{"compound": "TaCoNiPt", "space_group": "F-43m, No. 216", "method": "r2SCAN meta-GGA", "remark": "doubtful: the cell is unstable against strain in DFT", "c11 [GPa]": 194.3, "c12 [GPa]": 296.9, "c44 [GPa]": 128.2}
{"compound": "SrMgS2O8", "space_group": "R-3", "method": "DFT (PBEsol)", "remark": "doubtful", "hole effective mass m_h* harmonically averaged over directions [m0]": 2.966}
{"compound": "Al8NAs4Sb3", "space_group": "R3m", "method": "PET-OMat-S (machine-learned potential)", "formation energy [eV/atom]": -0.2}
{"compound": "C15 NbCo2", "system": "-1.5% uniaxial strain along [001]", "method": "r2SCAN meta-GGA", "total energy per atom referenced to zero strain [meV/atom]": 2.623, "longitudinal stress in uniaxial tension (+) or compression (−) [GPa]": -4.372}
{"compound": "Sc2In2Al3N7", "space_group": "Cm, No. 8", "system": "-1.6% uniaxial strain along [010]", "method": "DFT (PBEsol)", "hole effective mass m_h* harmonically averaged over directions [m0]": 1.093, "total energy per atom referenced to zero strain [meV/atom]": 2.251, "longitudinal stress in uniaxial tension (+) or compression (−) [GPa]": -4.284}
{"compound": "CoNi", "space_group": "Pmma, No. 51", "system": "at 5 GPa", "observed": "CoNi (Fm-3m) at ambient pressure: saturation moment per atom = 1.2 μB (extrapolated to 0 K and infinite field, magnetic induction)", "method": "HSE06 hybrid DFT", "magnetization M [Bohr magnetons per atom]": 1.3}
{"compound": "Ca2SiS4", "space_group": "P21/m, No. 11", "method": "r2SCAN meta-GGA", "formation energy [eV/atom]": -1.7}
{"compound": "CO2-I", "method": "SevenNet-l3i5+D3(BJ) (machine-learned potential)", "formation energy [eV/atom]": -1.3}
{"compound": "CrFe5Al2", "space_group": "I4/mmm, No. 139", "method": "DFT-LDA", "DOS within ~0.2 eV of E_F [states/eV per atom]": 0.973, "degree of spin polarisation around E_F [%]": 31.37, "G_Hill [GPa]": 117.7, "E_Hill [GPa]": 302.7, "c11 [GPa]": 411.6, "c12 [GPa]": 76.30}
{"compound": "PtP", "space_group": "R-3m", "system": "-4.5% biaxial strain in the (0001) plane", "method": "HSE06 hybrid DFT", "DOS within ~0.2 eV of E_F [states/eV per atom]": 0.382, "mean magnitude of the group velocity on the Fermi surface [10⁵ m/s]": 8.109}
{"compound": "Sc3InO", "space_group": "Pm-3m, No. 221", "method": "WC", "DOS within ~0.2 eV of E_F [states/eV per atom]": 0.676}
{"compound": "Nb2V3Mo", "space_group": "R-3m", "method": "r2SCAN+rVV10", "atomic volume [A^3/atom]": 15}
{"compound": "WMoSi3C5", "space_group": "R3m, No. 160", "method": "r2SCAN meta-GGA", "DOS within ~0.2 eV of E_F [states/eV per atom]": 0.307}
{"compound": "IrCo5Ni", "space_group": "Cmmm, No. 65", "method": "DFT (PBEsol)", "atomic volume [A^3/atom]": 11}
{"compound": "Co4Pd5PtNi2", "space_group": "P1, No. 1", "system": "P1 order with 40% unlike pairs", "method": "HSE06 hybrid DFT", "remark": "doubtful: it includes the strain energy of another functional's geometry", "formation energy [eV/atom]": -0.3}
{"compound": "Ta2CoAl3", "space_group": "P63/mmc, No. 194", "method": "r2SCAN meta-GGA", "atomic volume [A^3/atom]": 15}